PbSnBa<sub>2</sub>O<sub>6</sub> [P4/mmm]
functional: r²SCAN
lattice parameter a: 4.215 angstrom
c: 8.445 angstrom
ρ: 7.711 g/cc
average nearest-neighbor distance: 2.255 angstrom
shortest Ba–neighbor distance in the first coordination shell: 2.949 angstrom
longest Ba bond length in the first coordination shell: 3.017 angstrom

tetragonal GeS<sub>2</sub> [I-42d]
functional: PBE+D3(BJ)
lattice parameter a: 5.431 angstrom
c: 9.321 angstrom
ρ: 3.304 g/cc
average nearest-neighbor distance: 2.244 angstrom
shortest Ge nearest-neighbor distance: 2.244 angstrom
observed: a = 5.48, c = 9.14 Å (II); GeS2 (orthorhombic, Fdd2): density = 3.01 g/cm³

WTaS<sub>2</sub>Te<sub>2</sub> [Cm], +3% uniaxial strain along [010]
functional: r²SCAN+D3(BJ)
lattice parameter a: 12.98 angstrom
b: 3.536 angstrom
c: 5.919 angstrom
ρ: 8.450 g/cc
average nearest-neighbor distance: 2.533 angstrom
shortest W–neighbor distance in the first coordination shell: 2.415 angstrom

Na4BaN2 [I41/amd]
functional: GGA-PBE
lattice parameter a: 4.572 angstrom
c: 29.99 angstrom
ρ: 2.726 g/cc
average nearest-neighbor distance: 2.467 angstrom
shortest Na–neighbor distance in the first coordination shell: 2.287 angstrom
longest Na bond length in the first coordination shell: 2.646 angstrom